Calculated properties

## orthorhombic HfGeSi2O8 [Immm]
MS2 results
calculated E_gap: 3.05 eV